Simulation summary

crystal, symmetry, case, method, result
BaGe2NbN5, P6_3/mmc, spin polarisation off, r2SCAN, ρ 5.48 g/cm³; cohesive energy 5.04 eV/atom
FeMoO3, R-3, -, r2SCAN+U, ρ 5.65 g/cm³; formation energy ΔEcp relative to the most competing phases 44 meV per atom
Ti11V13O54, P-1, -, r2SCAN+U, ρ 2.37 g/cm³; formation energy ΔEcp relative to the most competing phases 74 meV per atom
MgHfZn2, R3m, -, r2SCAN, ρ 7.79 g/cm³; formation energy ΔEcp relative to the most competing phases 23 meV per atom; cohesive energy 2.95 eV/atom; total density of states (TDOS) at EF 0.41 per eV per atom
BaW2O6, C2/m, -, r2SCAN+U, ρ 7.08 g/cm³; formation energy ΔEcp relative to the most competing phases 68 meV per atom
Ra2BaIrO6, C2/m, -, r2SCAN, ρ 8.39 g/cm³; formation energy ΔEcp relative to the most competing phases -32 meV per atom; cohesive energy 5.07 eV/atom
LaPd6Si3, P42_12, -, r2SCAN, ρ 8.35 g/cm³; formation energy ΔEcp relative to the most competing phases 191 meV per atom; cohesive energy 4.88 eV/atom; total density of states (TDOS) at EF 0.48 per eV per atom
SnS3, P2_1/m, -, r2SCAN+rVV10, ρ 3.57 g/cm³; formation energy ΔEcp relative to the most competing phases 31 meV per atom; cohesive energy 3.53 eV/atom
Ba3Sc2Cr2Si2O5, I4/mmm, -, SCAN, ρ 4.91 g/cm³; total density of states (TDOS) at EF 0.05 per eV per atom
CaNi4P2, P4_2/mnm, -, r2SCAN, ρ 6.29 g/cm³; formation energy ΔEcp relative to the most competing phases 17 meV per atom; cohesive energy 4.63 eV/atom; total density of states (TDOS) at EF 0.62 per eV per atom
IrSi2O6, P-1, -, r2SCAN+rVV10, ρ 5.12 g/cm³; formation energy ΔEcp relative to the most competing phases 150 meV per atom; cohesive energy 6.03 eV/atom
Ir2O3F, R-3m, -, r2SCAN, ρ 10.12 g/cm³; formation energy ΔEcp relative to the most competing phases 330 meV per atom; cohesive energy 4.67 eV/atom; total density of states (TDOS) at EF 0.40 per eV per atom
La2ReO5, I4/m, no spin, r2SCAN, ρ 7.49 g/cm³; cohesive energy 6.77 eV/atom
Ti2Fe3Al, P63/mmc, -, r2SCAN, ρ 5.94 g/cm³; formation energy ΔEcp relative to the most competing phases -29 meV per atom; cohesive energy 4.80 eV/atom; total density of states (TDOS) at EF 0.44 per eV per atom
Pd3B2, Pmn2_1, -, r2SCAN, ρ 9.12 g/cm³; formation energy ΔEcp relative to the most competing phases 52 meV per atom; cohesive energy 5.13 eV/atom; total density of states (TDOS) at EF 0.24 per eV per atom
Ti5Ge, C2/m, -, r2SCAN, ρ 5.21 g/cm³; formation energy ΔEcp relative to the most competing phases 81 meV per atom; cohesive energy 4.80 eV/atom; total density of states (TDOS) at EF 1.01 per eV per atom
Ga3S7, Cc, -, r2SCAN+rVV10, ρ 3.18 g/cm³; formation energy ΔEcp relative to the most competing phases 71 meV per atom; cohesive energy 3.60 eV/atom
Cs4BiCu6SbF22, Pm, -, r2SCAN+U, ρ 4.86 g/cm³; formation energy ΔEcp relative to the most competing phases 25 meV per atom
Ba2ThGeO6, P63/mmc, -, r2SCAN, ρ 7.09 g/cm³; cohesive energy 6.11 eV/atom
CuCoCr2Te6, P3m1, -, r2SCAN, ρ 6.60 g/cm³; formation energy ΔEcp relative to the most competing phases 28 meV per atom; cohesive energy 3.22 eV/atom; total density of states (TDOS) at EF 0.36 per eV per atom
Cs4Cu3AuTe14Se2, P1, -, r2SCAN+rVV10, ρ 5.74 g/cm³; formation energy ΔEcp relative to the most competing phases 34 meV per atom; cohesive energy 2.91 eV/atom
YNbF6, Fm-3m, -, r2SCAN, ρ 3.18 g/cm³; formation energy ΔEcp relative to the most competing phases 148 meV per atom; cohesive energy 5.63 eV/atom
AlTiNS2, C2/m, -, r2SCAN+rVV10, ρ 3.02 g/cm³; formation energy ΔEcp relative to the most competing phases 94 meV per atom; cohesive energy 5.41 eV/atom
NbGa4, Im-3m, -, r2SCAN, ρ 5.65 g/cm³; formation energy ΔEcp relative to the most competing phases 278 meV per atom; cohesive energy 3.56 eV/atom; total density of states (TDOS) at EF 0.55 per eV per atom
ScAg3GaBi3, P4/mmm, no spin, r2SCAN+rVV10, ρ 9.44 g/cm³; cohesive energy 3.21 eV/atom; total density of states (TDOS) at EF 0.368 per eV per atom
MgB2O4, C222, -, r2SCAN, ρ 3.39 g/cm³; formation energy ΔEcp relative to the most competing phases 248 meV per atom; cohesive energy 6.15 eV/atom
GeSiS, P4/mmm, -, r2SCAN+rVV10, ρ 2.81 g/cm³; formation energy ΔEcp relative to the most competing phases 128 meV per atom; cohesive energy 4.23 eV/atom
CoCO3F, P-1, -, r2SCAN+U+rVV10, ρ 3.34 g/cm³; formation energy ΔEcp relative to the most competing phases 19 meV per atom
Ca3IrO5, Pnma, -, r2SCAN, ρ 5.43 g/cm³; formation energy ΔEcp relative to the most competing phases 74 meV per atom; cohesive energy 5.49 eV/atom; total density of states (TDOS) at EF 0.12 per eV per atom
MgWMo2Se6, P-1, -, r2SCAN+rVV10, ρ 7.12 g/cm³; formation energy ΔEcp relative to the most competing phases 111 meV per atom; cohesive energy 4.57 eV/atom
Ba5CAs2, C2, -, r2SCAN, ρ 4.46 g/cm³; formation energy ΔEcp relative to the most competing phases 31 meV per atom; cohesive energy 3.79 eV/atom; total density of states (TDOS) at EF 0.26 per eV per atom
SnGe5Si, C2, -, r2SCAN, ρ 5.06 g/cm³; formation energy ΔEcp relative to the most competing phases 26 meV per atom; cohesive energy 3.88 eV/atom